DD-RSH-CAM run on ferroelectric LiTaO3, Ta-site Ga (Ga_Ta) finished: (+3/+2) thermodynamic transition level above the valence band edge = 2.10 eV, (+3/+2) thermodynamic transition level below the conduction band edge = 4.44 eV, (+2/−2) thermodynamic transition level above the valence band edge = 2.35 eV, (+2/−2) thermodynamic transition level below the conduction band edge = 4.19 eV
one-shot HSE06 on r2SCAN+rVV10 orbitals and geometries run on vacuum-separated HfO2 (111) slab containing 6 cation layers and constructed from the monoclinic structure (space group P21/c), 2 substitutional La (Hf site, second cation layer) and 1 V_O per 49 Å² supercell, clean slab (remark: not checked against measurements) finished: La dopant formation energy with hexagonal La2O3 as source and monoclinic HfO2 as sink = 0.136 eV per La